DFT results

We ran DFT-r2SCAN on diffusion of the Al_Si-v_Si complex in 4H-silicon carbide (space group P63mc, No. 186) (path: the lowest for long-range travel within one plane, charge -1) (remark: a rival form or path lies close; the pair may not be bound; not checked against measurements) and found that its activation volume for migration (positive when the barrier increases with pressure) is 10.7 Å^3. We ran transition-state theory on rev-vdW-DF2//r2SCAN+rVV10 on the reaction CH3* + H* → CH4(g) (recombinative desorption) at two bonded surface atoms (Ge-CH3 and Ge-H) on otherwise hydrogen-terminated Si(110) surface (surface cell area 1.25 nm²) (remark: r2SCAN+rVV10 missed its lab check on barriers) and found that its log10 of the rate constant in s⁻¹ from the start of the path at 400 °C is -3.7, its log10 of the rate constant in s⁻¹ from the start of the path at 600 °C is 0.3, its log10 of the rate constant in s⁻¹ from the start of the path at 800 °C is 2.9 and its log10 of the rate constant in s⁻¹ from the start of the path at 1000 °C is 4.6. We ran optB88-vdW//r2SCAN+rVV10 on the reaction [C4H9O3P]H* + MoO2Cl2 → [C4H9O3P]MoO2Cl* + HCl at a full inhibitor layer of butylphosphonic acid (bound by BuPO3H2 + OH* → PC4H10O3* + H2O; 3.4 per nm²) on amorphous SiO2 film surface with an areal OH density of 4.1/nm² (1.45 nm² surface unit cell) (remark: not checked against measurements; a chelated product may be lower; one patch of a glass that a learned potential made; the slab has a lower form) and found that its reaction energy to the adsorbed products, relative to the separated reactants is -0.55 eV and its overall reaction energy, separated reactants to separated products is -0.39 eV. When a Hf atom (in C6H18HfN3; bonded to 3 N, and to 2 O of the surface) of the adsorbed product of the step O-H* + HfCp(NMe2)3 → O-Hf(NMe2)3* + CpH on OH-terminated m-HfO2(-111) (terminal OH: 2.3 nm⁻², bridging OH: 2.3 nm⁻²) (0.76 nm⁻² coverage) is calculated with PBEsol ΔSCF on r2SCAN+rVV10 geometries (remark: not checked against measurements; the product may have lower forms; less sure for a transition metal in a compound), the Hf 4f7/2 CLS (reference: Hf coordinated to 3 N and 5 C in a free CpHf(NMe2)3 molecule) is 0.13 eV. We ran rev-vdW-DF2 with HSE06 band edges on a hafnium-for-bismuth substitution (Hf_Bi) in BiSbTe3 (space group P2/m, No. 10) (ordered alloy, elemental reference states for all atomic chemical potentials) (remark: an unsure finite-size correction; not checked against measurements) and found that its formation energy with the Fermi level at midgap is -1.33 eV and its ground-state defect charge for E_F − E_V = E_g/2 is 1 e. When an In atom (bonded to 5 O; 3.92 Å from the defect) at interstitial H (charge +1; as a hydroxyl; nearest metals Ga at 2.3 Å, Zn at 2.6 Å, Ga at 2.9 Å, In at 3.1 Å and Ga at 3.2 Å) in amorphous 2:2:1 indium-gallium-zinc oxide is calculated with DFT-r2SCAN (remark: not checked against measurements; a learned potential made the glass; includes a lasting rearrangement of the glass; without the cell's charged background, about 0.2 eV higher per unit of positive charge; with the core hole its sign may differ), the In 1s BE shift (initial state only) vs. mean In BE of the defect-free film is -0.06 eV and the In 1s BE shift (initial state only, same atom, defective minus pristine) is 0.04 eV. We ran r2SCAN + one-dimensional multiphonon theory with HSE06 coupling on a hydrogen interstitial defect next to a scandium-for-gallium substitution (H_i–Sc_Ga) in gallium(III) nitride (GaN) (M_tot = 1 μ_B at q = 0, M_tot = 0 μ_B at q = -1) (remark: one charge is never the lowest (negative U); the pair isn't bound at some charges; such values missed their lab check badly, and real capture can be far faster) and found that its σ_n(T = 300 K) for direct multiphonon capture of an electron at a defect of charge 0 is 1.6e-14 cm². We ran LDA on r2SCAN+rVV10 geometries on a free-standing (101) film of 8 cation layers cut from polar orthorhombic (Pca21) Hf0.5Zr0.5O2 (polar axis c, Hf and Zr in alternate planes, at -1.5% biaxial strain, bare, faces named by its polarization as cut) (remark: not checked against measurements) and found that its energy of the equally strained parent crystal relative to the unstrained bulk monoclinic (P21/c) phase is 41.4 meV per cation. We ran DFT-HSE06 on an oxygen–magnesium divacancy (v_O–v_Mg) in magnesia (MgO) (charge +1, spin 1/2, about C4v symmetry, nucleus: Mg with 6 O at 2.00 to 2.24 Å, 2.24 Å from the atom with the most spin) (remark: the isotropic part lacks core polarization) and found that its isotropic hyperfine constant a(²⁵Mg) is 5.58 MHz and its anisotropic ²⁵Mg hyperfine coupling constant b (A∥ = a + 2b) is -0.82 MHz. When the gas-phase dissociation InCl2(dmp)⁻ → InCl2 + dmp⁻ (dmp: 3-dimethylaminopropyl) is calculated with ωB97M-V//ωB97X-D3(BJ) (remark: not checked against measurements), the D(0 K) is 4.21 eV. When aqueous I⁻ (singlet) is calculated with B3LYP-D4/C-PCM with 12 explicit outer waters, the average number of HBs donated to the outer solvating waters is 0.0 and the mean count of accepted hydrogen bonds from outer-sphere water is 4.3. We ran DFT-r2SCAN on an O atom (bonded to 2 In and 1 Ga; 3.90 Å from the defect) at interstitial H (charge -1; as H on metal; nearest metals Zn at 1.7 Å, In at 1.9 Å, Zn at 3.0 Å, Ga at 3.3 Å and Ga at 3.5 Å) in low-density non-crystalline InGaZnO4 (mass density 5.53 g/cm³) (remark: not checked against measurements; a learned potential made the glass; usually not the lowest form at this charge; without the cell's charged background, about 0.2 eV higher per unit of positive charge; with the core hole its sign may differ) and found that its O 1s BE shift (initial state only) vs. mean O BE of the defect-free film is -0.10 eV and its O 1s BE shift (initial state only, same atom, defective minus pristine) is -0.07 eV. We ran optB88-vdW//r2SCAN+rVV10 on the reaction N-H* + Hf(OtBu)4 → N-Hf(OtBu)3* + tBuOH (Hf(OtBu)4 = tetrakis(tert-butoxo)hafnium) at a full inhibitor layer of acetic acid (bound by AcOH + NH2* → C2H3O2* + NH3; 4.3 per nm²) on amorphous Si3N4 film surface with NH2 and NH site densities of 4.3 and 4.3 nm⁻², respectively (1.16 nm² surface unit cell) (remark: not checked against measurements; crowded by its periodic images; from a constrained structure, not a true saddle; its edge-sharing tetrahedra may be unusually reactive; one patch of a glass that a learned potential made; the slab has a lower form) and found that its activation barrier relative to the adsorbed state is 2.62 eV. We ran r2SCAN+rVV10 on wurtzite Al0.75Sc0.25N with Ti on 18.8% of the cation sites and compensating vacancies on 6.25% of the cation sites (stress-free, one quasi-random Al24Sc12Ti9N48 cell, single domain) (remark: this method missed its lab check) and found that its d33 is 65.9 pm/V, its d31 is -21.1 pm/V, its d15 is -1.0 pm/V and its effective piezoelectric coefficient d33,f of a clamped film along c is 25.85 pm/V. When Al(CH3)Cl2 adsorbed on the Al/Ni-terminated NiAl(110) surface is calculated with optB88-vdW//rev-vdW-DF2 (remark: the same calculation in rev-vdW-DF2 missed its lab check on binding energies), the ΔG_ads (harmonic approximation, 200 °C, 10 Pa) is -0.28 eV, the ΔG_ads (harmonic approximation, 300 °C, 10 Pa) is -0.01 eV and the ΔG_ads (harmonic approximation, 400 °C, 10 Pa) is 0.24 eV. We ran HSE06-D3//r2SCAN+rVV10 on Sn(NMe2)4 adsorbed on fluorinated monoclinic ZrO2(-111), with 18.0 F per nm² (molecular adsorption, coverage 0.75 nm⁻²) (remark: not checked against measurements; the surface is metastable, as it has a lower form; a bond of the surface opens) and found that its adsorption energy E_ads (negative = exothermic) is -2.35 eV.